Calculated properties

formula, space group, theory, result
hexagonal CeHg3, #194, r²SCAN, max. atomic-sphere spin moment m_s 1.07 Bohr magnetons
NiAs-type FeN, #194, r²SCAN, max. atomic-sphere spin moment m_s 2.89 Bohr magnetons; average spin splitting in the highest 1 eV of occupied states 0.224 eV; average spin splitting in the lowest 1 eV of unoccupied states 0.11 eV; largest transport spin polarization 0.0 %; stabilization energy of the best altermagnetic state over the best competing magnetic state 18 meV per magnetic atom
Cu(BF4)F, C2/c, r2SCAN+U, max. atomic-sphere spin moment m_s 0.80 Bohr magnetons; average spin splitting in the highest 1 eV of occupied states 0.047 eV; average spin splitting in the lowest 1 eV of unoccupied states 0.036 eV; stabilization energy of the best altermagnetic state over the best competing magnetic state -0.2 meV per magnetic atom
orthorhombic RbRhUSe3, #63, r2SCAN+rVV10, max. atomic-sphere spin moment m_s 1.61 Bohr magnetons; stabilization energy of the best altermagnetic state over the best competing magnetic state -16 meV per magnetic atom
Fr2HgF5, P4/mmm, r²SCAN, max. atomic-sphere spin moment m_s 0.33 Bohr magnetons
rhombohedral Gd6TeO12, #148, r²SCAN, max. atomic-sphere spin moment m_s 6.83 Bohr magnetons
rhombohedral Zr2Co3Sn2, #160, r²SCAN, max. atomic-sphere spin moment m_s 1.46 Bohr magnetons
RuOF2, Pca21, r2SCAN+rVV10, max. atomic-sphere spin moment m_s 0.92 Bohr magnetons; average spin splitting in the highest 1 eV of occupied states 0.008 eV; average spin splitting in the lowest 1 eV of unoccupied states 0.005 eV; stabilization energy of the best altermagnetic state over the best competing magnetic state -0.1 meV per magnetic atom
orthorhombic KNiAsO4·H2O, #31, r2SCAN+U, max. atomic-sphere spin moment m_s 1.71 Bohr magnetons; average spin splitting in the highest 1 eV of occupied states 0.006 eV; average spin splitting in the lowest 1 eV of unoccupied states 0.010 eV; stabilization energy of the best altermagnetic state over the best competing magnetic state 0.0 meV per magnetic atom
tau1-Fe3Al3Si2, -, r²SCAN, max. atomic-sphere spin moment m_s 1.63 Bohr magnetons
monoclinic Cs3Ce2ThTe6, #12, r2SCAN+rVV10, max. atomic-sphere spin moment m_s 1.19 Bohr magnetons
hexagonal SrCo6As4, #187, r²SCAN, max. atomic-sphere spin moment m_s 1.24 Bohr magnetons